DFT results

When polar orthorhombic (Pca21) HfO2 with N on 3.12% of the anion sites and compensating vacancies on 1.56% of the O sites (clamped to the polar phase's (111) plane at +2% biaxial strain, in its own lowest orientation, Hf32O61N2 cell) is calculated with r2SCAN+rVV10, the ECN of Hf is 6.6, the mean bond distance of Hf to its bonded neighbours is 2.141 Å, the ECN of O is 3.4, the mean bond distance of O to its bonded neighbours is 2.142 Å, the ECN of N is 3.8 and the mean bond distance of N to its bonded neighbours is 2.127 Å.